Simulation summary

formula, case, theory, remark, result
OH-terminated amorphous HfO2 (6.7 OH nm⁻²), "band of the symmetric Hf-O stretch of OH bonded to two Hf (mixed with the Hf-O stretch of OH bonded to Hf; one mode per cell) at the reacting site before the step O-H* + MoO2Cl2 → O-MoO2Cl* + HCl, 1.2 nm² cell", rev-vdW-DF2, "not checked against measurements; one small patch, and a learned potential made the glass; less sure, as it couples to atoms that were held", "infrared intensity (per cell, field normal to the surface) 21 km/mol"
"Ru(0001), with a quarter layer of O in hcp hollows (2×2)", "band of the C-C stretch of CH bonded to two C and Pt (mixed with the bend of CH bonded to two C and Pt; the 2nd highest in wavenumber of 4 such; one mode per cell) at the reacting site after the step Pt(MeCp)Me3 → C9H15Pt* + H* (Pt(MeCp)Me3 dissociates at a C-H bond of the ring's methyl), 1.0 nm² cell", r2SCAN+rVV10, not checked against measurements; the product may have lower forms, "infrared intensity (per cell, field normal to the surface) 4.9 km/mol"
Q³ α-cristobalite SiO2(101) surface (4.9 SiOH nm⁻²), "band of the O-H stretch of hydrogen-bonded OH bonded to Hf and Si (mixed with the O-H stretch of hydrogen-bonded OH bonded to Si; one mode per cell) at the reacting site after the step O-HfI3* + H2O → O-HfI2(OH)* + HI (earlier: HfI4 binds at O-H and loses I as HI), 1.6 nm² cell", rev-vdW-DF2, not checked against measurements; the product may have lower forms, "infrared intensity (per cell, field normal to the surface) 210 km/mol"
"clean, 2×1-reconstructed (001) face of silicon", "band of the Si-H stretch of SiH bonded to three Si (one mode per cell) at the reacting site after the step GeH3CH3(g) → GeH2CH3* + H* (at the two atoms of one dimer (bare Si and bare Si)), 2.4 nm² cell", rev-vdW-DF2, not checked against measurements; the product may have lower forms, "infrared intensity (per cell, field normal to the surface) 12 km/mol"
β-Si3N4(0001) with 6.0 NH2 and 6.0 NH per nm², "band of the free N-H stretch of weakly hydrogen-bonded NH2 bonded to Si (one mode per cell) at the reacting site before the step N-HfCl2(NH2)* + NH3 → N-HfCl(NH2)2* + HCl (earlier: HfCl4 binds at N-H and loses Cl as HCl, then NH3 replaces the grafted group's Cl with NH2, releasing HCl), 1.5 nm² cell", r2SCAN+rVV10, not checked against measurements, "infrared intensity (per cell, field normal to the surface) 1.0 km/mol"
OH-terminated amorphous InGaZnO4 (6.9 OH nm⁻²), "band of the bend of OH bonded to Ga and In (the higher in wavenumber of 2 such; one mode per cell) at the reacting site after the step O-H* + TiCl4 → O-TiCl3* + HCl, 1.2 nm² cell", PBEsol, "not checked against measurements; one small patch, and a learned potential made the glass; the product may have lower forms; rough, from few k-points", "infrared intensity (per cell, summed over both in-plane directions) 110 km/mol"
bare (0001) surface of α-Al2O3, "band of the antisymmetric Si-C stretch of CH3 bonded to Si (mixed with the rock of CH3 bonded to Si; one mode per cell) at the reacting site after the step SiMe3Cl → SiMe3* + Cl*, 1.4 nm² cell", PBEsol, "not checked against measurements; other bonds also changed, which the equation doesn't show; the product may have lower forms; rough, from few k-points", "infrared intensity (per cell, summed over both in-plane directions) 27 km/mol"